Formula & Symmetry & Functional & Result \\
\hline
NiPd$_2$Cu & P4/mmm & DFT (r2SCAN) & magnetisation 0.31 T; spin polarisation at Fermi level -63 % \\
Cs$_3$WF$_7$ & P4/mbm & r2SCAN+U & magnetisation 0.10 T \\
NiRhPt$_2$ & P4/mmm & DFT (r2SCAN) & magnetisation 0.58 T; spin polarisation at Fermi level -51 % \\
Cs$_2$PdAs & Cmcm & r2SCAN+rVV10 & magnetisation 0.049 T; spin polarisation at Fermi level -42 % \\
Sc$_4$MgFe & F$\bar{4}$3m & DFT (r2SCAN) & magnetisation 0.036 T; spin polarisation at Fermi level -8 % \\
MgFeBr$_4$ & C2/m & r2SCAN+U+rVV10 & magnetisation 0.30 T \\
Eu$_2$Pt$_7$ & P6$_3$/mmc & DFT (r2SCAN) & magnetisation 0.93 T; spin polarisation at Fermi level 58 % \\
CaPdNpSe$_3$ & P2$_1$/m & DFT (r2SCAN) & magnetisation 0.28 T; spin polarisation at Fermi level 78 % \\